When LaAu3Cu2 (space group P6/mmm) is calculated with r2SCAN, the average volume per atom is 18.9 Å³/atom.
We ran PET-OMat-S (machine-learned potential) on tetragonal MgHf3ZrZn (space group #139) and found that its average volume per atom is 21.5 Å³/atom.